Computed values

tin at the (11-22)[1-100] symmetric tilt grain boundary in hcp ruthenium, one solute atom per 0.95 nm² / RPBE (remark: the same calculation in r2SCAN missed its lab check) / segregation energy from a substitutional site in bulk Ru (negative if bound) (most stable site) -0.53 eV